Calculated properties

TaI5* on TaSi2(10-12) (Si-terminated) with 7.9 Cl per nm² pre-adsorbed, slab cell with a surface area of 1.53 nm²
functional: rev-vdW-DF2
remark: the surface itself rearranges; the layer rearranges into a lower form than its reference; an adsorbed state may be short-lived; may include a further rebuilding of the surface
q_ads (Bader): 0.06 e
Δφ on adsorption: -0.26 eV
harmonic ν_max of the adsorbate: 215 cm^-1

SiMe3(NMe2) adsorbed on bare amorphous Al2O3, molecularly adsorbed at 0.90 per nm²
functional: r2SCAN+rVV10
remark: one small patch, and a learned potential made the glass; at best metastable, as a reacted form is lower in r2SCAN+rVV10
adsorbate net charge from Bader analysis: 0.01 e
adsorption-induced change in vacuum level, ΔE_vac: -1.37 eV